Simulation summary

A Zn atom (bonded to 5 O at 1.99 to 2.20 Å) in a-InGaZnO4 (cooling rate 270 K/ps) (defect-free, quenched sample 7) was studied in LAK on r2SCAN geometries (remark: such values missed their lab check; a learned potential made the glass), where its ⁶⁷Zn C_Q equals 22.9 MHz.